DFT results

TiMo5Al2 [#115], Cd_Al, 1 in every 8 substituted by vdW-DF2 (remark: doubtful: it includes the strain energy of another functional's geometry) => substitutional energy 2.63 eV
GaS [C2/m], sheet, 1 layer by r²SCAN+D3(BJ) => me* 0.33 m_e